Calculations on aqueous [RuBr(H2O)5]⁺ (octahedral, singlet) with B3LYP-D4/C-PCM with no outer waters yield a Ru–Br bond length of 2.550 Å, a minimum Ru–O(H2O) bond distance of 2.140 Å and a Ru–H2O bond length (max) of 2.172 Å.